Simulation summary

formula & symmetry & system & theory & remark & result \\
\hline
1 ML H(fcc)/Ru(0001) & - & N atom (in C8H23N2Si; bonded to 2 C and Si) of reacted SiH2(NEt2)2 (turned into C8H23N2Si (with H from the slab, on Ru)), coverage 0.63 per nm² & r²SCAN ΔSCF on r²SCAN+rVV10 geometries & not checked against measurements; other products may be lower & core-level N 1s binding-energy shift (relative to N bonded to 2 C and Si in gaseous SiH2(NEt2)2, after adding the adsorbate-free surface's work function) 0.00 eV; initial-state part of the N 1s shift (relative to N bonded to 2 C and Si in gaseous SiH2(NEt2)2, after adding the adsorbate-free surface's work function) 1.82 eV; final-state (screening) part of the N 1s shift (relative to N bonded to 2 C and Si in gaseous SiH2(NEt2)2, after adding the adsorbate-free surface's work function) -1.82 eV \\
IrSi & Pnma, orthorhombic & free-standing wire, 0.86 nm across and running along [001],, 26 atoms per repeat, as Ir13Si13 & PBEsol on rescaled r²SCAN geometries & - & density of states at the Fermi level 0.477 states/(eV atom) \\
bare Si0.5Ge0.5(100), with buckled dimers (p(2×2)) & - & etch step CH2F2(g) → CH2F (on 1 Ge) + F (on 1 Si) (CH2F2 breaking its C-F bond), 1.22 nm² cell & transition-state theory on rev-vdW-DF2//r²SCAN+rVV10 & not checked against measurements; one random arrangement of the alloy & log10(r/s⁻¹) for barrier crossing per vacant site from the gas at 1 Torr and 25 °C -0.6; log10(r/s⁻¹) for barrier crossing per vacant site from the gas at 1 Torr and 250 °C 0.3; log10(r/s⁻¹) for barrier crossing per vacant site from the gas at 1 Torr and 600 °C 1.1; log10 of the elementary-step rate constant in s⁻¹ from the adsorbed state at T = 25 °C 6.3; log10 of the elementary-step rate constant in s⁻¹ from the adsorbed state at T = 250 °C 8.5 \\
non-crystalline In–Ga–Zn oxide with [In]:[Ga]:[Zn] = 3:1:1 & - & In atom (neighbours O at 2.04, 2.05, 2.09, 2.10 and 2.45 Å; nearest metal Ga at 2.92 Å; 2.27 Å from the defect) at an O vacancy (charge +2; the missing O was bonded to 2 In and 1 Ga; nearest metals Ga at 1.7 Å, In at 2.1 Å, In at 2.3 Å, In at 3.2 Å and Ga at 3.3 Å) & HSE06 ΔSCF on r²SCAN geometries & not checked against measurements; a learned potential made the glass; without the cell's charged background, about 0.2 eV higher per unit of positive charge & ΔBE(In 3d) relative to the In mean in the defect-free film 0.40 eV \\
SiBrI$_3$_ads → SiBrI$_2$_ads + I_ads on silicon-terminated Mo$_5$Si$_3$(110) & - & - & harmonic transition-state theory on RPBE//rev-vdW-DF2 & the barrier may be too low, as DFT didn't follow the whole path & log10 of the forward rate coefficient in s⁻¹ at 200 °C 9.0; log10 of the forward rate coefficient in s⁻¹ at 300 °C 9.6; log10 of the forward rate coefficient in s⁻¹ at 400 °C 10.1; lg(k$_{rev}$/s⁻¹) at 300 °C, site-normalised, unit coverages 6.3; log10 of the probability of reaction per surface impingement from the gas at 300 °C -2.7 \\
beta-Ga$_2$O$_3$ & - & S–S defect pair (SO–SO), charge +1, spin 1/2, on the O site with 3 Ga at a mean 1.91 Å and the O site with 3 Ga at a mean 1.91 Å, about Ci symmetry, nucleus: Ga with 4 O at 1.83 to 1.86 Å, 4.77 Å from the atom with the most spin, mean of 2 alike & HSE06 & this charge is never the stable one & local spin population from Voronoi analysis 0.002 electrons; s-orbital spin population in the atom's PAW sphere 0.001 electrons; N$_p$↑ − N$_p$↓ in the atom's PAW sphere 0.001 electrons; d contribution to the site's PAW-sphere spin magnetisation 0.001 electrons \\
reaction Al(C2H5)2(Cp)* → Al(C2H5)(Cp)* + C$_2$H$_5$* on Al/Ni-terminated NiAl(110) & - & - & harmonic transition-state theory on r²SCAN+rVV10//rev-vdW-DF2 & the same calculation in rev-vdW-DF2 missed its lab check on barriers; an adsorbate's ring lies on the surface, and has nearly left its metal & log10 of the forward rate coefficient in s⁻¹ at 200 °C 6.5; log10 of the forward rate coefficient in s⁻¹ at 300 °C 7.6; log10 of the forward rate coefficient in s⁻¹ at 400 °C 8.5 \\
SiC & F$\bar{4}$3m, cubic & Na interstitial at the Si-core 30° Shockley partial dislocation, Burgers vector 1/6⟨112⟩, line along ⟨110⟩, glide plane (111), core structure: glide set, with its core atoms paired along the line, one defect per 12.3 Å of line & HSE06 on r²SCAN geometries & not checked against measurements & thermodynamically stable defect charge state at the core, midgap Fermi level 1 e; most stable charge state in the bulk with the Fermi level at mid-gap 1 e \\
GeCl$_4$ + H$_2$O$_2$ → GeCl$_3$OOH + HCl (gas-phase protonolysis) & - & - & CCSD(T)//ωB97X-D3(BJ) & the same calculation in ωB97M-V missed its lab check on activation energies; its basis overbinds saddles with such heavy atoms, so the barrier is probably too low & activation enthalpy at 298 K relative to the separated reactants on the singlet surface 100.1 kJ/mol \\
Al/P co-doped tetragonal Hf$_{0.5}$Zr$_{0.5}$O$_2$ (P42/nmc) with 3.12% Al and 3.12% P on the cation sites & - & stress-free, one quasi-random Hf15Zr15AlPO64 cell & PBEsol & the same calculation in r2SCAN+rVV10 missed its lab check; the tetragonal cell is distorted, and is tetragonal only on average & total energy relative to the ferroelectric orthorhombic phase (Pca21) -25.2 meV per formula unit \\
first transition state in the aqueous cleavage of the Si-H bond of Si(SiH3)3-H (a cluster model of silicon) by F⁻ & - & 1 further explicit water, etchant at 1 mol/L, associative path; at this point: Si-F forms & ωB97M-V/SMD//B3LYP-D4 & - & Si–H(leaving group) Wiberg bond index 0.93; charge of the central Si in Knizia's intrinsic atomic orbital scheme 0.23 e; partial charge on the leaving hydrogen from intrinsic atomic orbital analysis -0.13 e; WBI(Si–F, forming) 0.16 \\
pristine (001) facet of m-HfO$_2$ & - & surface Hf atom (bonded to 6 O, and to Cl of the adsorbate; 1.1 Å below the adsorbate-free surface's top heavy atom; one of 2 alike) beside intact adsorbed SiCl4, coverage 0.95 per nm² & HSE06 ΔSCF on r²SCAN+rVV10 geometries & its lab check passed, but had no case like this; the surface is metastable, as it has a lower form; at best metastable, as a reacted form is lower; less sure for a transition metal in a compound & Hf 4f7/2 core-level shift with respect to the substrate line 0.20 eV \\
a regular Si-Si bond with added O near the interface of SiO2 on relaxed Si0.25Ge0.75(001) & - & 0.7 Å into the Si0.25Ge0.75 from interface 2 & TASK & one site in one model; shallow levels aren't counted & thermodynamically stable charge state for all Fermi levels in the Si$_{0.25}$Ge$_{0.75}$ gap 0.00 e \\
gaseous RhCp(C2H4) & - & name: (cyclopentadienyl)(ethylene)rhodium & binary-encounter-Bethe (BEB) theory on G0W0 levels//ωB97X-D3(BJ) & not checked against measurements & total electron-impact ionization cross section at 50 eV 25.0 Å²; total electron-impact ionization cross section at 70 eV 26.1 Å²; total electron-impact ionization cross section at 100 eV 25.2 Å²; total electron-impact ionization cross section at 200 eV 19.9 Å²; total electron-impact ionization cross section at 500 eV 11.7 Å²; total electron-impact ionization cross section at 1000 eV 7.08 Å² \\
monolayer In$_2$Se$_2$Te in the α-In$_2$Se$_3$ structure with atomic sequence Se–In–Te–In–Se from bottom to top & - & in a form with sixfold metals and the middle anion centred (AbCaB), on the polar form's lattice & PBEsol & not checked against measurements; rough, as the gap is nearly or fully closed; the gap closes away from the polar form, so it's sensitive to the k-mesh & total energy referenced to the polar state -42.71 meV per 5-atom cell \\
Al$_3$InAs$_4$ & P$\bar{4}$3m, cubic & C interstitial ($\mathrm{C_{i}}$), an ordered alloy & r²SCAN with HSE06 band edges & a lower state may be missing & maximum stable charge state 1 e \\
ZrHfO$_4$ & Pc, monoclinic & Y on the Zr site (YZr), polar orthorhombic phase, Hf and Zr in alternate (001) planes, charge +1, spin 1, about C1 symmetry, nucleus: O with 2 Hf at 2.11 to 2.15 Å, 1 O at 2.34 Å and 1 Y at 2.39 Å, 2.95 Å from the atom with the most spin & HSE06 & a lower, rearranged state exists & oxygen-17 hyperfine interaction tensor eigenvalue closest to zero 21.9 MHz; ¹⁷O principal hyperfine coupling constant (middle by magnitude) 22.8 MHz; ¹⁷O principal hyperfine coupling constant (largest in magnitude) -123 MHz; core contribution to the ¹⁷O Fermi contact term 41.4 MHz \\
amorphous CaMgSi2O6 & - & one H2 molecule, at one cell's bottleneck, in a ring of 2 Ca, 1 Mg, 4 Si and 7 O atoms, centred 1.47 Å from the nearest atom of the undisturbed glass, closest contact H to O 1.75 Å & PBE0-D3(BJ) on r²SCAN+rVV10 geometries & not checked against measurements; a learned potential made the glass; bonds of the glass change & overall permeation barrier along the optimal minimum-energy path (MEP) through the glass, referenced to the isolated gas species 0.84 eV; diffusion energy barrier ΔE$_{diff}$ (top of the easiest pathway through the glass, with the lowest-energy site as zero) 1.08 eV \\
cubic BP & - & La on the B site (LaB), charge +1, 1 unpaired electron, La relaxed off the site, no free-carrier scattering & PBEsol (partly with r²SCAN force constants) + T-matrix and Boltzmann transport & the same calculation in r2SCAN missed its lab check on dopants that give free carriers; leaves out scattering by the defect's spin or reorientation; rough, as its electronic state depends on the k-points; sensitive to a small gap between the defect's levels & threshold defect concentration (10% decrease in lattice thermal conductivity κ$_{lat}$, 300 K) 8.9e+17 cm⁻³; threshold defect concentration (50% decrease in lattice thermal conductivity κ$_{lat}$, 300 K) 1.4e+19 cm⁻³ \\
clean GaN(10$\bar{1}$0) slab & - & C atom (bonded to 3 H and C) of intact adsorbed EtSH, coverage 1.01 per nm² & HSE06 ΔSCF on r²SCAN+rVV10 geometries & its lab check passed, but had no case like this; at best metastable, as a reacted form is lower & C 1s binding energy (referenced to the vacuum level of the adsorbate-free surface, calibrated to one measured line) 290.53 eV \\
amorphous SiO$_2$ surface carrying 4.1 × 10¹⁴ OH/cm² & - & band of the wag of CH2 bonded to two C (one mode per cell) at the reacting site after the step O-H* + O-Si(nPr)Cl2* → (O)2Si(nPr)Cl* + HCl (earlier: Si(nPr)Cl3 binds at O-H and loses Cl as HCl), 1.5 nm² cell & PBEsol & not checked against measurements; one small patch, and a learned potential made the glass; the product may have lower forms & infrared band strength per cell for out-of-plane polarisation 1.0 km/mol \\
WH$_3$F$_3$ + H$_2$ → WH$_4$F$_2$ + HF (gas-phase protonolysis) & - & - & transition-state theory with Eckart tunneling on CCSD(T)//ωB97X-D3(BJ) & the same calculation in ωB97M-V missed its lab check on rates; its basis overbinds saddles with such heavy atoms, so the barrier is probably too low & log₁₀ of the second-order rate constant (cm³ molecule⁻¹ s⁻¹) in the infinite-pressure limit at 100 °C -28.8; log₁₀ of the second-order rate constant (cm³ molecule⁻¹ s⁻¹) in the infinite-pressure limit at 200 °C -25.3; log₁₀ of the second-order rate constant (cm³ molecule⁻¹ s⁻¹) in the infinite-pressure limit at 300 °C -23.0; log₁₀ of the second-order rate constant (cm³ molecule⁻¹ s⁻¹) in the infinite-pressure limit at 400 °C -21.4 \\
amorphous indium-gallium oxide (2:1 In:Ga) & - & In atom (bonded to 5 O; 3.48 Å from the defect) at interstitial H (charge -1; as H on metal; nearest metals Ga at 1.6 Å, In at 2.1 Å, Ga at 3.0 Å, Ga at 3.1 Å and Ga at 3.4 Å) & HSE06 on r²SCAN geometries & such values missed their lab check, which had only other elements; a learned potential made the glass; usually not the lowest form at this charge; the sign means little, as η is near 1 & C_Q (e²qQ/h) of ¹¹⁵In -211 MHz \\
amorphous InGaZnO$_4$ surface carrying 6.9 × 10¹⁴ OH/cm² & - & band of the antisymmetric C-H stretch of CH3 bonded to C (6 modes per cell) at the reacting site before the step O-H* + O-SiH2(NHtBu)* → (O)2SiH2* + tBuNH2 (earlier: SiH2(NHtBu)2 binds at O-H and loses NHtBu as tBuNH2), 1.2 nm² cell & PBEsol & not checked against measurements; one small patch, and a learned potential made the glass; rough, from few k-points & sum of the two in-plane components of the infrared intensity per cell 61 km/mol \\